First-principles data

## tetragonal FeCuCa₂O₃Se (P4/nmm, #129), (001)-oriented surface, outermost layer half a layer of Cu, subsurface Se
r2SCAN results
local magnetic moment of the topmost Fe atoms: 3.60 μ_B

## GaVO2 (R-3m), (01-12) surface, ending in O over GaV
r2SCAN results
local magnetic moment of the topmost V atoms: 1.34 μ_B

## orthorhombic Fe₂DySiC (Cmcm, #63), (100)-oriented surface, outermost layer Fe2DySiC, subsurface Fe2DySiC
r2SCAN results
remark: 4f moments left out
local magnetic moment of the topmost Fe atoms: 2.09 μ_B

## monoclinic strontium ytterbium tantalum oxide Sr₂YbTaO₆ (P2₁/c, #14), (101̄)-oriented surface, outermost layer O, subsurface O and O
r2SCAN results
local magnetic moment of the topmost Yb atoms: 0.86 μ_B

## MnRhSi (Pnma), (001) surface, ending in Mn over Si
r2SCAN results
local magnetic moment of the topmost Mn atoms: 4.03 μ_B

## monoclinic Sr₂VO₉P₂ (Cc, #9), (010)-oriented surface, outermost layer 2 O, subsurface Sr and P
r²SCAN+U results
local magnetic moment of the topmost V atoms: 0.75 μ_B

## tetragonal barium copper tungsten oxide Ba₂CuWO₆ (I4/mmm, #139), (001)-oriented surface, outermost layer half a layer of Ba, subsurface O
r2SCAN results
local magnetic moment of the topmost Cu atoms: 0.66 μ_B

## rhombohedral manganese chromium sulfide Mn₃CrS₆ (R3̄, #148), (112̄6)-oriented surface, outermost layer 2 S, subsurface S
r2SCAN results
local magnetic moment of the topmost Mn atoms: 3.61 μ_B
local magnetic moment of the topmost Cr atoms: 3.06 μ_B

## tetragonal zirconium cobalt hydride Zr₂CoH₅ (P4/ncc, #130), (001)-oriented surface, outermost layer CoH (out of CoH₂), subsurface 4 H
r2SCAN results
local magnetic moment of the topmost Co atoms: 1.32 μ_B

## monoclinic ZrNbCo₂ intermetallic (P2₁/m, #11), (100)-oriented surface, outermost layer ZrNb, subsurface 2 Co
r2SCAN results
local magnetic moment of the topmost Co atoms: 0.97 μ_B

## MnAl12 (Im-3), (310) surface, ending in Al over 2 Al
r2SCAN results
local magnetic moment of the topmost Mn atoms: 3.11 μ_B

## NiAs-type vanadium phosphide, (101̄1)-oriented surface, outermost layer half a layer of V, subsurface P
r2SCAN results
local magnetic moment of the topmost V atoms: 1.67 μ_B

## Ca3Ru2O7 (Cmc21), (100) surface, ending in O over Ca
r2SCAN results
local magnetic moment of the topmost Ru atoms: 1.12 μ_B

## rhombohedral zinc chromium fluoride ZnCrF₆ (R3̄, #148), (011̄2)-oriented surface, outermost layer F, subsurface 2 F
r²SCAN+U results
local magnetic moment of the topmost Cr atoms: 1.57 μ_B

## β-Cu2P2O7 (C2/m), (11-1) surface, ending in O over O
r2SCAN results
local magnetic moment of the topmost Cu atoms: 0.61 μ_B

## triclinic C₂H₁₂F₆N₂O₆P₂U₂ (P1̄, #2), (1̄11)-oriented surface, outermost layer H, subsurface HF
r²SCAN+rVV10 results
local magnetic moment of the topmost U atoms: 1.61 μ_B

## orthorhombic thallium iron sulfide Tl₂Fe₃S₄ (Ibam, #72), (123)-oriented surface, outermost layer 2 Fe, subsurface Fe
r2SCAN results
local magnetic moment of the topmost Fe atoms: 3.07 μ_B

## rhombohedral zinc iridium fluoride ZnIrF₆ (R3̄, #148), (011̄2)-oriented surface, outermost layer F, subsurface 2 F
r2SCAN results
local magnetic moment of the topmost Ir atoms: 0.49 μ_B

## monoclinic PuRb₂O₂Cl₄ (C2/m, #12), (100)-oriented surface, outermost layer Rb, subsurface O
r²SCAN+rVV10 results
local magnetic moment of the topmost Pu atoms: 1.62 μ_B

## hexagonal Gd₂CBr (P6₃/mmc, #194), (0001)-oriented surface, outermost layer half a layer of Br, subsurface Gd
r2SCAN results
local magnetic moment of the topmost Gd atoms: 7.11 μ_B

## BaMnO(BO3) (Pnma), (001) surface, ending in O over B, 2 O, Ba and O
r²SCAN+U results
local magnetic moment of the topmost Mn atoms: 3.25 μ_B

## tetragonal iron aluminum silicide Fe₅Al₂Si (I4/mmm, #139), (101)-oriented surface, outermost layer half a layer of Fe, subsurface Fe and Al
r2SCAN results
local magnetic moment of the topmost Fe atoms: 2.95 μ_B

## EuSi6 (Cmcm), (100) surface, ending in EuSi6 over EuSi6
r2SCAN results
local magnetic moment of the topmost Eu atoms: 6.85 μ_B

## tetragonal Cu₃EuPb₂Sr₂O₈ (P4/mmm, #123), (001)-oriented surface, outermost layer half a layer of Cu, subsurface PbO
r2SCAN results
local magnetic moment of the topmost Cu atoms: 0.00 μ_B
local magnetic moment of the topmost Eu atoms: 6.06 μ_B

## orthorhombic Tl₂PbCuN₆O₁₂ (Fmmm, #69), (010)-oriented surface, outermost layer half a layer of Tl₂O₄, subsurface N
r2SCAN results
local magnetic moment of the topmost Cu atoms: 0.52 μ_B

## NaBa2OsO6 (Fm-3m), (110) surface, ending in 2 O over NaBa2OsO2
r2SCAN results
local magnetic moment of the topmost Os atoms: 0.29 μ_B

## FeCr2S4 (C2/m), (40-1) surface, ending in half a plane of Fe over S
r2SCAN results
local magnetic moment of the topmost Fe atoms: 3.14 μ_B
local magnetic moment of the topmost Cr atoms: 2.67 μ_B

## C15 Ir₂Gd, (100)-oriented surface, outermost layer half a layer of Ir, subsurface Gd
r2SCAN results
local magnetic moment of the topmost Gd atoms: 7.09 μ_B

## triclinic copper gold fluoride CuAuF₅ (P1̄, #2), (011̄)-oriented surface, outermost layer F, subsurface F and CuAuF
r2SCAN results
local magnetic moment of the topmost Cu atoms: 0.74 μ_B

## Sr3NiScO6 (C2/c), (010) surface, ending in 2 Sr over 2 O
r²SCAN+U results
local magnetic moment of the topmost Ni atoms: 1.01 μ_B

## BiI3-type ferric chloride, (101̄4)-oriented surface, outermost layer Cl, subsurface FeCl₂
r²SCAN+U+rVV10 results
local magnetic moment of the topmost Fe atoms: 3.90 μ_B

## triclinic CrCaP₂O₇ (P1̄, #2), (100)-oriented surface, outermost layer O, subsurface O
r²SCAN+U results
local magnetic moment of the topmost Cr atoms: 3.13 μ_B